Computed values

Crystal & Symmetry & Theory & Remark & Bulk modulus B_0 [GPa] \\
\hline
Pb2TiSnO6 & P4/mmm & SevenNet-l3i5 (machine-learned potential) & - & 156 \\
AlNi₄Ti & F4̄3m, #216 & MACE-MPA-0 (machine-learned potential) & - & 163 \\
C₃NbTa₂ & P6̄2c, #190 & GGA-PBEsol & - & 270 \\
Co₃CuNi₄ & P4mm, #99 & PET-OMat-S (machine-learned potential) & - & 184 \\
VCr2Sn & Fm-3m & LDA & doubtful & 184 \\
MoNbSe₈W₂ & Pmm2, #25 & GFN1-xTB (tight binding) & - & 51 \\
CaAl2Si2-type As₂BaCd₂ & - & PET-OMAD-S (machine-learned potential) & - & 47 \\
Pb₄SeTe₃ & P4/mmm, #123 & GGA-PBEsol & - & 47 \\